zinc-blende AlAs (space group F-43m), Ga on Al's site, neutral
functional: DFT (r2SCAN)
on-site IFC of Ga (isotropic): 9.3 eV/Å²